At the HSE06 level, Ta2CSi in Pmn21 shows an enthalpy of formation of -0.45 eV atom⁻¹.

According to optB88-vdW, La₃As₂Bi in P3̄m1, #164 has an enthalpy of formation of -1.44 eV atom⁻¹.

According to SCAN+rVV10, Cs3RbN6Cl2 in P4 has an enthalpy of formation of -0.94 eV atom⁻¹.

At the LDA level, Na₅LiO₆ in Cm, #8 (remark: doubtful: it includes the strain energy of another functional's geometry) shows an enthalpy of formation of -1.35 eV atom⁻¹.

According to HSE06+D3(BJ), Cu3AgBr4Cl4 in C2/m (remark: doubtful) has an enthalpy of formation of -0.58 eV atom⁻¹.

At the OFR2 level, NbPt in Amm2, #38 shows an enthalpy of formation of -0.52 eV atom⁻¹.

According to vdW-DF-cx, Zn₃CdGa₂P₂N₈ in P1, #1 (remark: doubtful: it includes the strain energy of another functional's geometry) has an enthalpy of formation of -0.59 eV atom⁻¹.

At the mBEEF level, NaCdAs in P6̄m2, #187 shows an enthalpy of formation of -0.34 eV atom⁻¹.

At the PBEsol level, PbWO5 in Cm shows an enthalpy of formation of -1.49 eV atom⁻¹.

At the r²SCAN+D3(BJ) level, LaY₂F₃At₆ in Cm, #8 shows an enthalpy of formation of -2.62 eV atom⁻¹.

According to r²SCAN+rVV10, AgNiSb2 in P-3m1 has an enthalpy of formation of -0.10 eV atom⁻¹.

At the HSE06 level, TiNbC₂ in Pmm2, #25 shows an enthalpy of formation of -0.19 eV atom⁻¹.

At the r2SCAN level, Cd3HgS3Te in Pc shows an enthalpy of formation of -0.61 eV atom⁻¹.

At the LDA level, BaNbP₂O₈ in C2/m, #12 (remark: doubtful: it includes the strain energy of another functional's geometry) shows an enthalpy of formation of -2.92 eV atom⁻¹.

According to SG4, BaAu in P6₃/mmc, #194 has an enthalpy of formation of -0.54 eV atom⁻¹.

At the r²SCAN+rVV10 level, SrCaAuGa in R3m, #160 shows an enthalpy of formation of -0.56 eV atom⁻¹.